Calculated properties

4H-silicon carbide [P63mc, #186], complex formed by C on the Si site and Ga at the Si position (C_Si–Ga_Si), 4H polytype, charge 0, spin 1/2, on the hexagonal site of Si and the quasi-cubic site of Si, about Cs symmetry, nucleus: C with 1 C at 1.68 Å and 3 Si at 1.93 Å, 2.59 Å from the atom with the most spin by HSE → ¹³C hyperfine tensor eigenvalue with the smallest absolute value 17.4 MHz, middle principal component of the carbon-13 HFC tensor (ordered by magnitude) 17.6 MHz, ¹³C hyperfine tensor eigenvalue with the largest absolute value 33.4 MHz, part of the ¹³C hyperfine constant a_iso due to core-electron spin polarization -5.45 MHz
C [Fd-3m], Mg on C's site next to S on C's site, charge -1, spin 1/2, about Cs symmetry, nucleus: C with 4 C at 1.54 to 1.55 Å, 3.07 Å from the atom with the most spin by HSE (remark: this charge is never the stable one; probably depends on the cell's size) → ¹³C hyperfine tensor eigenvalue with the smallest absolute value 33.9 MHz, middle principal component of the carbon-13 HFC tensor (ordered by magnitude) 34.4 MHz, ¹³C hyperfine tensor eigenvalue with the largest absolute value 36.7 MHz, part of the ¹³C hyperfine constant a_iso due to core-electron spin polarization 0.48 MHz